First-principles data

crystal; space group; system; functional; result
BSi₂As; I4̄2d, tetragonal; under biaxial strain of +1.5% in the (001) plane; GW (G0W0@HSE06); calculated electronic band gap 0.8 eV
NiTaP₂; P6₃/mmc, hexagonal; -; DFT (PBEsol); ΔEf -0.8 eV atom⁻¹